DFT results

- MnCoSn4 [I422, #97]: r²SCAN volume 19.4 Å³/atom
- 2H-SiC [P63mc], Ga on Si's site: the study of a defect (r2SCAN, against HSE06's band edges) defect's formation energy in mid-gap, under the growth that favours it 1.11 eV
- chalcopyrite ZnSiAs2: G0W0@r2SCAN (with r2SCAN's spin-orbit coupling added) calculated least direct gap by G0W0 with spin-orbit coupling 1.85 eV, calculated excess of the least direct gap over the band gap by G0W0 with spin-orbit coupling 0.00 eV
- Hg2SnSiAs4 [I-4]: r2SCAN+rVV10 elongation of the equilibrium shape 1.05, flatness of the equilibrium shape 1, share of the equilibrium shape on its main form of face 25 %, mean surface energy of the equilibrium shape 0.653 J/m², formation energy of a 5 nm particle 0.096 eV per atom, sphericity of the equilibrium shape 0.97
- Co7Si16Sb [Fm-3m, #225]: r²SCAN volume 13.4 Å³/atom
- LaAuSb2 [P4/nmm, #129]: r²SCAN mean energy of a set of vacancies 1.03 eV
- Ca3Ag2Sn [Cmcm, #63]: r²SCAN net magnetic moment 0.00 μB/atom
- Ca2Pd2Pt2P3 (114) [I-4m2, #119]: the study of adsorption in HSE06+D4 (starting from r2SCAN's structures) adsorption energy of OH by HSE06+D4 -0.49 eV, adsorption energy of O by HSE06+D4 -0.25 eV, adsorption energy of O less that of OH by HSE06+D4 0.24 eV
- NiTi4V7O28 [R3, #146]: r²SCAN bulk modulus 64 GPa
- MnFe3Si8 [P4/mmm, #123]: r²SCAN volume 12.4 Å³/atom
- AsS2 [C2/m, #12]: rev-vdW-DF2 net magnetic moment 0.00 μB/atom
- Ba4GeAs4 [P-43n]: r²SCAN density 5.01 g/cm³, energy above competing phases -15 meV/atom, cohesive energy 3.81 eV/atom; vs observed: density 5.04 g/cm³ (single crystal, measured density)
- DyNbO4 [I4_1/a, #88], interstitial H atom: derived from the study of a defect (r2SCAN, against HSE06's band edges), and from the study of self-trapping (r2SCAN, with the carrier's self-interaction removed) cost of replacing a hole by a proton -1.41 eV
- Er2TeO6 [P4_2/mnm, #136]: HSE06 density 7.78 g/cm³, energy above competing phases 59 meV/atom
- TcPdAl2 (100) [P4/mmm, #123]: r²SCAN surface energy 2.18 J/m2
- FeCoSi2 [P21]: r²SCAN volume 10.7 Å³/atom
- NbRu [P4/mmm, #123]: r²SCAN bulk modulus 249 GPa
- Li5YS4 [P2/m], (001) surface: r²SCAN surface energy 0.38 J/m2
- Pd15ReSe32 [P-1, #2]: HSE06 calculated band gap 0.00 eV
- CaRu2O6 [P-31m], (0001) surface: r²SCAN ionization energy 6.42 eV
- YWB4 [Pbam, #55]: r²SCAN net magnetic moment 0.00 μB/atom
- Fe6Ge5 (021) [C2/m, #12]: r²SCAN work function 4.70 eV
- ZrMoN2 [Pnma], (012) surface: r²SCAN surface energy 2.17 J/m2
- Mn3Co3Ga2 [R3m]: r²SCAN formation energy -0.25 eV/atom